DFT results

crystal	symmetry	system	theory	remark	result
Mn3Ga2O8	C2/m, monoclinic	-	DFT-r2SCAN	-	mass density 5.11 g/cm3; energy relative to the most stable decomposition products 20 meV per atom; cohesive energy of the solid 4.98 eV per atom
Sc2TeS	R3m, rhombohedral	-	DFT-r2SCAN	-	mass density 4.89 g/cm3; energy relative to the most stable decomposition products 41 meV per atom; density of states at the Fermi level 0.12 per eV per atom
CaNbO3	Pnma	-	DFT-r2SCAN	-	heat of formation -3.1 eV per atom
KFe4Si3O12	P1	-	r2SCAN+U	-	site magnetic moment (max.) 3.89 μ_B; saturation magnetic polarisation Js 0.05 T; FM stabilisation energy against the most favourable competing order -61 meV per magnetic atom
Sr4Sb2O	I4/mmm	(103) surface	r2SCAN+rVV10	-	IP 2.5 eV
Nd2Ti3O8I2	Pbcn, orthorhombic	-	r2SCAN+rVV10	4f levels left out	calculated band-gap energy 2.1 eV
Mg6SiO8	Fm-3m, cubic	-	derived from diffusion Monte Carlo on cohesion (with LDA's fixed nodes) and from the RPA on formation and cohesion (on r2SCAN's orbitals)	-	RPA underestimation of the cohesive energy 0.18 eV per atom
Na2HgSe2	I4/mmm	-	AFQMC on cohesion (with the RPA's size correction)	-	AFQMC cohesive energy 2.456 eV per atom; fraction of the cohesive energy due to electron correlation 40 %
Sc2WO6	P42/mnm	-	the RPA on a reaction (on r2SCAN's orbitals, with some energies from r2SCAN)	from its rivals	average potential for lithium uptake down to 0.05 V in the random phase approximation 1.70 V
melilite-type Ba2CoGe2O7	-	-	r2SCAN+U	-	heat of formation -2.4 eV per atom
Nb3Al2 (111) surface	P4/mbm, tetragonal	-	DFT-r2SCAN	-	work function Φ 4.2 eV
La3YO6	Ia-3, cubic	-	DFT-r2SCAN	-	magnetization M 0.0 μB per atom